First-principles data

## ordered Ga₀.₂₅Al₀.₇₅As₀.₂₅Sb₀.₇₅ (space group P3m1)
PBEsol+D3(BJ) results
lowest optical phonon at the zone centre (negative if imaginary): 36.85 cm⁻¹

## Cs2Sr2PAs (space group P4mm)
GGA-PBEsol results
hole mass (harmonic mean over directions): 0.925 m_e
shear modulus (Hill average): 8.62 GPa
Young's modulus (Hill average): 22.58 GPa
elastic constant C11: 37.89 GPa
elastic constant C12: 6.10 GPa

## TaNb₂Pd₃ (space group P4/mmm)
MACE-MPA-0 (machine-learned potential) results
shear modulus (Hill average): 69.21 GPa
Young's modulus (Hill average): 185.9 GPa
elastic constant C11: 306.4 GPa
elastic constant C12: 139.2 GPa
elastic constant C13: 143.4 GPa
elastic constant C33: 316.6 GPa

## Sr₄SnS₅ (space group I4/mmm)
r²SCAN results
volume: 27.1 Å³ per atom

## ordered W₀.₇₅Mo₀.₂₅C (space group Cmm2)
r²SCAN results
density of states within about 0.2 eV of the Fermi level: 0.158 states/eV per atom

## ordered Sn₀.₆Si₀.₄ (space group R3m)
r²SCAN results
energy of formation: 0.14 eV per atom

## SiC (space group P3m1), +3% isotropic strain within the (112̄0) plane
HSEsol results
computed band gap: 2.28 eV
measured: unstrained SiC (hexagonal, P63mc): band gap = 3.0 eV (293 K)

## HgAl2 (space group Fm-3m)
GGA-PBEsol results
energy of formation: 0.09 eV per atom